DFT results

Ru(0001) (clean surface), tetrakis(dimethylamido)hafnium adsorbed on a full inhibitor layer of butanal (bound by butanal → C4H7O* + ½ H2; 3.8 per nm²), less one molecule per cell,, 1.57 nm² supercell by r²SCAN+rVV10 => minimum N(molecule)–Ru(surface) distance 2.27 Å, nearest-neighbor distance from the molecule's Hf to inhibitor O 2.26 Å, vertical position of the precursor's Hf atom relative to the topmost non-hydrogen atom of the unperturbed layer, positive above -0.4 Å, Q_Bader(adsorbate) 0.20 e